Computed values

We ran r²SCAN+rVV10 on Zn$_{2}$GeO$_{4}$ (zinc germanate) (I$\bar{4}$2d, #122) (treated as non-magnetic) and found that its formation energy is -1.77 eV/atom.
We ran r2SCAN on Mn$_{5}$V$_{3}$Si$_{16}$ (P2$_{1}$/m, #11) and found that its formation energy is -0.29 eV/atom.
When Al4SnSb2Te (I-4) is calculated with r²SCAN+rVV10, the formation energy is -0.18 eV/atom.
When GaPd$_{2}$Ge (P2$_{1}$, #4) is calculated with r2SCAN, the formation energy is -0.47 eV/atom.
We ran r2SCAN on ThAl$_{2}$CaO$_{6}$ (P2$_{1}$/m, #11) and found that its formation energy is -3.57 eV/atom.
When Tm6ZnSb2 (P-62m) is calculated with PBEsol, the formation energy is -0.59 eV/atom.
As measured, V2O5 (orthorhombic, Pmmn) has a formation enthalpy of -2.296 eV/atom (298 K). When V2O5 (C2/m) is calculated with r²SCAN+D4, the formation energy is -2.47 eV/atom.
When Ba$_{23}$GeSb$_{8}$B$_{8}$O$_{24}$ (P3m1, #156) is calculated with r2SCAN, the formation energy is -2.48 eV/atom.
When Be$_{2}$Os$_{2}$SiPH (P1, #1) is calculated with r2SCAN, the formation energy is -0.10 eV/atom.
We ran r²SCAN+rVV10 on TlBO$_{3}$ (Pnma, #62) and found that its formation energy is -1.60 eV/atom.
When Ca$_{2}$LiCl$_{5}$ (P$\bar{1}$, #2) is calculated with r²SCAN+rVV10, the formation energy is -2.60 eV/atom.
We ran r2SCAN on Ca$_{3}$Ge$_{2}$ (R$\bar{3}$, #148) and found that its formation energy is -0.68 eV/atom.
We ran r2SCAN on Al$_{8}$Pd$_{4}$Rh$_{5}$RuGe$_{2}$ (I$\bar{4}$m2, #119) and found that its formation energy is -0.86 eV/atom.
We ran r2SCAN on K6TaNb5O18 (Pm) and found that its formation energy is -2.80 eV/atom.
We ran r2SCAN on Mo$_{3}$NbAl$_{8}$N$_{16}$H$_{8}$ (Pmm2, #25) and found that its formation energy is -0.98 eV/atom.
When Fe$_{3}$Re$_{3}$V$_{10}$Sb$_{2}$ (Pmm2, #25) is calculated with r2SCAN, the formation energy is -0.22 eV/atom.